crystal	symmetry	system	method	remark	result
h-BN-like GaN with 33.3% Yb substitution on the cation sublattice, layers constrained to be planar	-	stress-free, one quasi-random Ga32Yb16N48 cell	r²SCAN	not checked against measurements	relative energy with respect to the wurtzite phase 247.9 meV per formula unit
amorphous Ga2O3	-	O atom (bonded to 3 Ga; 3.41 Å from the defect) at interstitial H (charge -1; as H on metal; nearest metals Ga at 1.6 Å, Ga at 2.2 Å, Ga at 2.5 Å, Ga at 2.6 Å and Ga at 3.2 Å)	LAK on r²SCAN geometries	such values missed their lab check; a learned potential made the glass; usually not the lowest form at this charge; includes a lasting rearrangement of the glass	nuclear quadrupole coupling constant C_Q of ¹⁷O 5.29 MHz
low-density a-InGaZnO4 model with ρ = 5.24 g·cm⁻³	-	In atom (neighbours O at 2.12, 2.13, 2.20, 2.22, 2.24 and 2.40 Å; nearest metal Zn at 3.06 Å; 4.86 Å from the defect) at an O vacancy (charge +1; the missing O was bonded to 2 In and 1 Zn; nearest metals In at 2.0 Å, In at 2.0 Å, Zn at 2.2 Å, Zn at 3.1 Å and Ga at 3.1 Å)	HSE06 on r²SCAN geometries	a learned potential made the glass; this form is never the stable one in HSE06	s contribution to the local spin moment in the PAW sphere 0.003 electrons; p-electron spin moment of the atom within its PAW sphere 0.001 electrons; local d spin magnetization in the PAW sphere 0.000 electrons
(001)-stacked superlattice of perovskite-structured SrTiO3 and SrZrO3	-	1 and 1 cation planes in turn, stress-free, space group Pc	r²SCAN+rVV10	not checked against measurements	ECN of Ti 5.4; maximum Ti displacement from the ideal position 0.16 Å; average length of the bonds to zirconium 2.078 Å; shortest Zr–X bond (X = any bonded atom) 2.056 Å; ECN of Zr 6; maximum Zr displacement from the ideal position 0.04 Å
clean GaN(0001) with a 2×2 Ga-adatom reconstruction	-	neutral O atom on N's site, 1.05 nm² cell	r²SCAN+rVV10	the polar slab has an unscreened field	average bond distance ⟨r⟩ to the surrounding host atoms for O in the second atomic plane 2.04 Å; mean length of the O atom's bonds to the host (in the fourth atomic layer) 2.02 Å; d_avg of the O–host bonds with O in atomic layer 6 2.02 Å
the reaction Nb(N(CH3)2)* → Nb(CH3NCH2)* + H* on Si-terminated NbSi2(10-12)	-	-	harmonic transition-state theory on optB88-vdW//rev-vdW-DF2	the same calculation in rev-vdW-DF2 missed its lab check on barriers; the barrier may be too low, as DFT didn't follow the whole path	log10 of the forward rate coefficient in s⁻¹ at 200 °C 3.0; log10 of the forward rate coefficient in s⁻¹ at 300 °C 4.7; log10 of the forward rate coefficient in s⁻¹ at 400 °C 5.9; log10 k_b (s⁻¹ per site, unit coverages) at 300 °C 6.2
the first intermediate in the aqueous cleavage of the Si-Si bond of SiH2(OH)-SiH2SiH3 (a cluster model of silicon) by HF2⁻	-	3 further explicit waters, etchant at 1 mol/L, associative path; at this point: adduct	B3LYP-D4/C-PCM	-	Si–Si distance to the leaving group 2.359 Å; internuclear separation R(Si–F) of the new bond 1.777 Å; angle between the newly bound group and the leaving group at the reaction center 89 deg
tetragonal BaTiO3	P4mm	Zn on Ba's site	HSE	the perfect host is probably unstable at 0 K	lowest stable charge state 0.00 e
gas-phase ion-pair formation e⁻ + SH(OiPr) → SH⁻ + OiPr⁺ (rearranged) + e⁻	-	-	ωB97M-V//ωB97X-D3(BJ)	not checked against measurements	thermochemical reaction threshold ΔE(0 K) 5.92 eV
tetragonal (P42/nmc) Hf0.5Zr0.5O2 with Ga on 12.5% of the cation sites and Nb on 12.5% of the cation sites	-	stress-free, one quasi-random Hf12Zr12Ga4Nb4O64 cell	r²SCAN+rVV10	not checked against measurements; the tetragonal cell is distorted, and is tetragonal only on average	K_VRH 156 GPa; G_VRH 45 GPa
adsorbed Al(CH3)3Cl on Al/Ni-terminated NiAl(110)	-	-	r²SCAN+rVV10//rev-vdW-DF2	the same calculation in rev-vdW-DF2 missed its lab check	E_form using solid Al and CH4, HCl and H2 gases as references 0.31 eV
the Σ15 (5-12)[11-2] symmetric tilt grain boundary in CsCl-type IrAl	-	-	PBEsol+SOC + Landauer transport	the same calculation in r2SCAN missed its lab check on pure metals' clean boundaries	AR 6.80 fΩ m²; average reflection probability R 67.9 %; area-normalised Landauer conductance, G/A 0.09991 ×10¹⁵ S/m²
SiMe2(NMe2)2 adsorbed on bare CoSi2(111), ending in a Si-Co-Si trilayer	-	coverage 0.91 per nm², intact	rev-vdW-DF2	not checked against measurements	E_slab+ads − E_slab − E_ads,free -1.05 eV
amorphous In-Ga oxide (In:Ga = 1:1)	-	Ga atom (bonded to 6 O; 3.25 Å from the defect) at an O vacancy holding two H (charge 0; as two H on metals; the missing O was bonded to 1 In and 2 Ga; nearest metals Ga at 1.8 Å, In at 2.1 Å, Ga at 2.9 Å, Ga at 3.0 Å and Ga at 3.3 Å)	LAK on r²SCAN geometries	such values missed their lab check; a learned potential made the glass; includes a lasting rearrangement of the glass	⁷¹Ga NMR quadrupolar coupling parameter C_Q -12.2 MHz
bare β-Si3N4(0001)	-	reaction InMe3 → InMe2* + Me* (dissociative adsorption), 1.50 nm² cell	HSE06-D3(BJ)//r²SCAN+rVV10	-	calculated gap between the highest occupied and lowest unoccupied levels of the unreacted thin slab (surface states included) 3.77 eV; vacuum-aligned highest occupied eigenvalue of the initial slab -6.76 eV; E_LUMO of the slab vs. vacuum (before the step) -2.99 eV
H-saturated Si(100)-2×1 (two H per dimer, one on each Si)	-	band of the symmetric N-C stretch of CH3 bonded to N (mixed with the rock of CH3 bonded to N; 2 modes per cell) at the reacting site after the step Si-H* + HfCp(NMe2)3 → Si-Hf(C5H5)(NMe2)2* + HNMe2, 1.2 nm² cell	r²SCAN+rVV10	the product may have lower forms	intensity-weighted band center in the harmonic approximation 956 cm-1; harmonic band position after H → D exchange 829 cm-1